DFT results

Task: estimate the transition-state theory on optB88-vdW//r2SCAN+rVV10 result for the reaction Mo(PhEt)(PhEt·H)* + H2 → MoH(PhEt)* + PhEt·H2 on methylated amorphous SiO2 (a model of SiOCH), with 2.8 Si-CH3 and 1.4 OH per nm², carrying the product of O-H* + Mo(PhEt)2 → O-Mo(PhEt)(PhEt·H)* (1.45 nm² slab cell, gas phase at 10 Pa) (remark: not checked against measurements; a lower path may exist; one patch of a glass that a learned potential made; the precursor's own reaction is doubtful; the slab may have a lower form).
Answer: E_a(from adsorbed state, 250 °C) in the Arrhenius rate law 0.95 eV, log k (base 10, k in s⁻¹) for the surface reaction from the adsorbed state at 250 °C 1.2, common logarithm of the rate coefficient for the reverse process (per second) at 250 °C 10.8 and log10 of the reactive sticking probability at 250 °C -11.6

Q: What does transition-state theory on rev-vdW-DF2//r2SCAN+rVV10 give for the reaction O-[C3H9Si]* + Ru(EtCp)2 → O-Ru(EtCp)* + [C3H9Si]EtCp (Ru(EtCp)2 = bis(ethylcyclopentadienyl)ruthenium) at a full inhibitor layer of (dimethylamino)trimethylsilane (bound by SiMe3(NMe2) + H* → SiC3H9* + C2H7N; 2.8 per nm²), less one molecule per cell, on hydroxylated wurtzite ZnO(0001) (5.6 bridging OH/nm²) (1.44 nm² slab cell, gas phase at 10 Pa) (remark: not checked against measurements; from a constrained structure, not a true saddle; the polar slab has an unscreened field; with estimated vibrations)?
A: The log k (base 10, k in s⁻¹) for the surface reaction from the adsorbed state at 250 °C is -33.4.

Q: What does rev-vdW-DF2//r2SCAN+rVV10 give for the reaction Hf(NMe2)4 → C8H23HfN4* + H* (by C-H scission; Hf(NMe2)4 = tetrakis(dimethylamido)hafnium) at a full inhibitor layer of tris(dimethylamino)(methyl)silane (bound by SiMe(NMe2)3 → SiC5H15N2* + C2H6N*; 1.3 per nm²) on clean (110) surface of tungsten (1.48 nm² of surface per supercell) (remark: not checked against measurements; a product has no bond to the surface, and might desorb; the inhibitors move aside, over an unknown barrier)?
A: The adsorbed-product state energy with respect to the isolated reactants is 0.31 eV.

Task: estimate the transition-state theory on rev-vdW-DF2//r2SCAN+rVV10 result for the reaction Hf(NMe2)4 → Hf(NMe2)3* + NMe2* (Hf(NMe2)4 = tetrakis(dimethylamido)hafnium) at a full inhibitor layer of (dimethylamino)trimethylsilane (bound by SiMe3(NMe2) + H* → SiC3H9* + C2H7N; 3.1 per nm²) on monoclinic HfO2(-111) hydroxylated to 2.3 OH/nm² at terminal sites and 2.3 OH/nm² at bridging sites (1.31 nm² slab cell, gas phase at 10 Pa) (remark: not checked against measurements; from a constrained structure, not a true saddle; the final products' energy is unknown; with estimated vibrations).
Answer: common logarithm of the net per-site reaction rate in s⁻¹ at 150 °C, competition from other reactions ignored -61.3, common logarithm of the net per-site reaction rate in s⁻¹ at 250 °C, competition from other reactions ignored -51.2 and common logarithm of the net per-site reaction rate in s⁻¹ at 350 °C, competition from other reactions ignored -44.4

Task: estimate the RPBE//r2SCAN+rVV10 result for the reaction NiCp2 → Ni(C5H5)* + C5H5* (NiCp2 = bis(cyclopentadienyl)nickel) on bare (100) face of TiN (1.16 nm² of surface per supercell) (remark: not checked against measurements).
Answer: adsorbed-product state energy with respect to the isolated reactants -1.09 eV

Q: What does HSE06-D3(BJ)//r2SCAN+rVV10 give for the reaction MoH2(C5H5)* + H2 → MoH3* + CpH on AlN(0001), with NH2 on three in four of the top Al atoms and NH3 on the rest, carrying the product of N-H* + MoCp2H2 → N-MoH2(C5H5)* + CpH (1.00 nm² of surface per supercell) (remark: not checked against measurements; a higher saddle may lie on the way; a spin crossing wasn't calculated; the polar slab has an unscreened field; the precursor's own reaction is doubtful)?
A: The activation energy from the adsorbed state is 1.34 eV and the apparent barrier (transition state vs. separated reactants) is 1.24 eV.

Task: estimate the transition-state theory on r2SCAN+rVV10 result for the reaction [O]* + MoOF4 → F* + [O]MoOF3* at a full inhibitor layer of acetic acid (bound by AcOH → C2H3O* + O* + ½ H2; 3.9 per nm²) on clean (110) surface of molybdenum (1.54 nm² slab cell, gas phase at 10 Pa) (remark: not checked against measurements; the product can fall back, so it assumes a further step that takes 1 s; what leaves is a radical; with estimated vibrations).
Answer: common logarithm of the net per-site reaction rate in s⁻¹ at 250 °C, competition from other reactions ignored 4.2, common logarithm of the net per-site reaction rate in s⁻¹ at 400 °C, competition from other reactions ignored 2.9 and common logarithm of the net per-site reaction rate in s⁻¹ at 550 °C, competition from other reactions ignored 0.0

Q: What does optB88-vdW//r2SCAN+rVV10 give for the reaction Al(iBu)3 → C12H26Al* + H* (by C-H scission; Al(iBu)3 = triisobutylaluminium) at a full inhibitor layer of aniline (bound by aniline → C6H6N* + ½ H2; 1.9 per nm²) on clean (0001) surface of ruthenium (1.57 nm² of surface per supercell) (remark: not checked against measurements)?
A: The apparent barrier (transition state vs. separated reactants) is -0.61 eV, the activation energy from the adsorbed state is 1.38 eV, the ΔE‡ shift of the TS level by the inhibitor (inhibited − uninhibited, best site on each) is 1.45 eV and the adsorbed-product state energy with respect to the isolated reactants is -1.43 eV.

Q: What does transition-state theory on r2SCAN+rVV10 give for the reaction Ru(PhEt)* + H2 → RuH(PhEt·H)* on amorphous Si3N4 with 4.3 NH2 and 4.3 NH per nm², carrying the product of Ru(PhEt)(Et-chd) → Ru(PhEt)* + Et-chd (1.16 nm² cell, gas at 10 Pa) (remark: not checked against measurements; a lower path may exist; a spin crossing wasn't calculated; includes a rearrangement of the surface; its edge-sharing tetrahedra may be unusually reactive; one patch of a glass that a learned potential made; the path runs on past a lower product; the precursor's own reaction is doubtful; the product can fall back, so it assumes a further step that takes 1 s; the reference surface relaxed to a lower form; the slab has a lower form; the surface rearranged as it relaxed)?
A: The common logarithm of the net per-site reaction rate in s⁻¹ at 150 °C, competition from other reactions ignored is -8.9, the common logarithm of the net per-site reaction rate in s⁻¹ at 250 °C, competition from other reactions ignored is -7.0, the common logarithm of the net per-site reaction rate in s⁻¹ at 350 °C, competition from other reactions ignored is -5.9 and the common logarithm of the net per-site reaction rate in s⁻¹ at 450 °C, competition from other reactions ignored is -5.2.

Task: estimate the optB88-vdW//r2SCAN+rVV10 result for tris(dimethylamino)silane adsorbed on a full inhibitor layer of aniline (bound by aniline → C6H6N* + ½ H2; 5.4 per nm²), less one molecule per cell, on clean (111) surface of copper (1.48 nm² of surface per supercell) (remark: not checked against measurements).
Answer: adsorption energy of the intact molecule, negative when bound -0.74 eV

Task: estimate the transition-state theory on optB88-vdW//r2SCAN+rVV10 result for tricarbonyl(trimethylenemethane)ruthenium adsorbed on a full inhibitor layer of butanal (bound by butanal → C4H7O* + ½ H2; 5.4 per nm²) on bare Pt(111) (1.67 nm² cell) (remark: not checked against measurements; the reference layer relaxed to a lower form; with estimated vibrations).
Answer: log10 of the rate constant for non-dissociative desorption in s⁻¹ at 150 °C 12.6

Task: estimate the transition-state theory on rev-vdW-DF2//r2SCAN+rVV10 result for the reaction HfCp(OMe)3 → C8H13HfO3* + H* (by C-H scission, with the H going to the surface's N; HfCp(OMe)3 = (cyclopentadienyl)trimethoxohafnium) on bare cubic TaN(100), distorted (1.54 nm² slab cell, gas phase at 10 Pa) (remark: this method missed its lab check on sticking probabilities; its electronic state is in doubt; the ideal slab's distortion is peculiar to this cell).
Answer: log k (base 10, k in s⁻¹) for the surface reaction from the adsorbed state at 250 °C 1.9

Task: estimate the HSE06-D3(BJ)//r2SCAN+rVV10 result for the reaction Ge-H* + Ru(EtCp)2 → Ge-Ru(EtCp)* + EtCpH (Ru(EtCp)2 = bis(ethylcyclopentadienyl)ruthenium) on H-terminated Ge(100)-(2×1), one H per surface dimer atom (1.28 nm² of surface per supercell) (remark: r2SCAN+rVV10 missed its lab check on barriers; a lower path may exist).
Answer: activation energy from the adsorbed state 1.66 eV and apparent barrier (transition state vs. separated reactants) 0.80 eV

Q: What does transition-state theory on HSE06-D3(BJ)//r2SCAN+rVV10 give for the reaction N-H* + MoO2Cl2 → N-MoOCl2(OH)* at a full inhibitor layer of butanethiol (bound by BuSH + NH2* → C4H9S* + NH3; 3.4 per nm²), less one molecule per cell, on NH2- and H-passivated Si(100)-(2×1) with one of each on every dimer and the NH2 groups lined up on a single side of the row (1.18 nm² slab cell, gas phase at 10 Pa) (remark: not checked against measurements; the product can fall back, so it assumes a further step that takes 1 s; with estimated vibrations)?
A: The common logarithm of the net per-site reaction rate in s⁻¹ at 250 °C, competition from other reactions ignored is -10.0, the common logarithm of the net per-site reaction rate in s⁻¹ at 400 °C, competition from other reactions ignored is -10.5 and the common logarithm of the net per-site reaction rate in s⁻¹ at 550 °C, competition from other reactions ignored is -11.2.

Q: What does transition-state theory on rev-vdW-DF2//r2SCAN+rVV10 give for the reaction Si-H* + Hf(NEtMe)4 → Si-Hf(NEtMe)3* + HNEtMe (Hf(NEtMe)4 = tetrakis(ethylmethylamido)hafnium) on Si0.5Ge0.5(100)-(2×1), with one H on each dimer atom (1.22 nm² cell, gas at 10 Pa) (remark: this method missed its lab check on sticking probabilities; crowded by its periodic images; one random arrangement of the alloy; with estimated vibrations)?
A: The log k (base 10, k in s⁻¹) for the surface reaction from the adsorbed state at 250 °C is 7.0.

Task: estimate the transition-state theory on optB88-vdW//r2SCAN+rVV10 result for the reaction Ru(EtCp)2 → C14H17Ru* + H* (by C-H scission, on the surface's metal atoms; Ru(EtCp)2 = bis(ethylcyclopentadienyl)ruthenium) at a full inhibitor layer of (dimethylamino)trimethylsilane (bound by SiMe3(NMe2) → SiC5H14N* + ½ H2; 2.0 per nm²), less one molecule per cell, on bare tetragonal W2N(001), of the β-Mo2N type (1.46 nm² cell, gas at 10 Pa) (remark: not checked against measurements; an unconfirmed saddle; its electronic state is in doubt; the slab has a lower form; with estimated vibrations).
Answer: E_a(from adsorbed state, 250 °C) in the Arrhenius rate law 0.44 eV, log k (base 10, k in s⁻¹) for the surface reaction from the adsorbed state at 250 °C 8.9, common logarithm of the rate coefficient for the reverse process (per second) at 250 °C 0.9 and log10 of the reactive sticking probability at 250 °C -0.2

Task: estimate the HSE06-D3(BJ)//r2SCAN+rVV10 result for the reaction O-H* + MoCl5 → O-MoCl4* + HCl at a full inhibitor layer of acetic acid (bound by AcOH + OH* → C2H3O2* + H2O; 4.1 per nm²), less one molecule per cell, on amorphous MoO3 with 4.1 OH per nm² (a model of molybdenum's native oxide) (1.46 nm² cell) (remark: not checked against measurements; a structure isn't fully relaxed; one patch of a glass that a learned potential made; the reference layer relaxed to a lower form).
Answer: overall reaction energy, separated reactants to separated products -0.12 eV

Q: What does HSE06-D3(BJ)//r2SCAN+rVV10 give for the reaction O-H* + Ru(tmm)(CO)3 → O-Ru(CO)3(tmm·H)* (Ru(tmm)(CO)3 = tricarbonyl(trimethylenemethane)ruthenium) at a full inhibitor layer of aniline (bound by aniline + OH* → C6H6N* + H2O; 3.6 per nm²) on w-CoO(0001) with a bridging OH density of 5.7 × 10¹⁴ cm⁻² (Co native oxide model) (1.40 nm² of surface per supercell) (remark: not checked against measurements; from a constrained structure, not a true saddle; the true top may be higher)?
A: The apparent barrier (transition state vs. separated reactants) is 2.51 eV, the activation energy from the adsorbed state is 3.20 eV and the ΔE‡ shift of the TS level by the inhibitor (inhibited − uninhibited, best site on each) is 2.14 eV.

Q: What does rev-vdW-DF2//r2SCAN+rVV10 give for the reaction Hf(NMe2)4 → Hf(NMe2)3* + NMe2* (Hf(NMe2)4 = tetrakis(dimethylamido)hafnium) at a full inhibitor layer of butanethiol (bound by BuSH → C4H9S* + H*; 3.6 per nm²), less one molecule per cell, on pristine Si–Co–Si trilayer-terminated CoSi2(111) (1.10 nm² of surface per supercell) (remark: not checked against measurements; an unconfirmed saddle)?
A: The apparent barrier (transition state vs. separated reactants) is 0.64 eV, the activation energy from the adsorbed state is 1.63 eV and the ΔE‡ shift of the TS level by the inhibitor (inhibited − uninhibited, best site on each) is 3.24 eV.

Q: What does transition-state theory on r2SCAN+rVV10 give for the reaction Ru(acac)2(CO)2 → Ru(acac)2(CO)* + CO (Ru(acac)2(CO)2 = bis(acetylacetonato)dicarbonylruthenium) on amorphous TiO2 with 4.1 OH per nm² (1.46 nm² cell, gas at 10 Pa) (remark: this method missed its lab check on sticking probabilities; a lower, reacted state exists; one patch of a glass that a learned potential made; with estimated vibrations)?
A: The common logarithm of the net per-site reaction rate in s⁻¹ at 150 °C, competition from other reactions ignored is -6.9, the common logarithm of the net per-site reaction rate in s⁻¹ at 250 °C, competition from other reactions ignored is -6.2, the common logarithm of the net per-site reaction rate in s⁻¹ at 350 °C, competition from other reactions ignored is -5.7 and the common logarithm of the net per-site reaction rate in s⁻¹ at 450 °C, competition from other reactions ignored is -5.3.

Q: What does r2SCAN+rVV10 give for the reaction O-H* + MoCl5 → O-MoCl4* + HCl at a full inhibitor layer of ethanol (bound by EtOH + OH* → C2H5O* + H2O; 3.4 per nm²), less one molecule per cell, on amorphous WO3 with 4.1 × 10¹⁴ OH/cm² (model of W native oxide) (1.46 nm² of surface per supercell) (remark: not checked against measurements; a lower path may exist; from a constrained structure, not a true saddle; one patch of a glass that a learned potential made; the products lie above the transition state)?
A: The apparent barrier (transition state vs. separated reactants) is 0.03 eV and the ΔE‡ shift of the TS level by the inhibitor (inhibited − uninhibited, best site on each) is 0.24 eV.

Q: What does HSE06-D3(BJ)//r2SCAN+rVV10 give for the reaction O-H* + RuCp2 → O-Ru(C5H5)* + CpH (RuCp2 = bis(cyclopentadienyl)ruthenium) on a-InGaZnO4 slab with 6.9 surface OH per nm² (1.16 nm² of surface per supercell) (remark: r2SCAN+rVV10 missed its lab check on barriers; one patch of a glass that a learned potential made; the slab has a lower form)?
A: The activation energy from the adsorbed state is 2.17 eV and the apparent barrier (transition state vs. separated reactants) is 1.07 eV.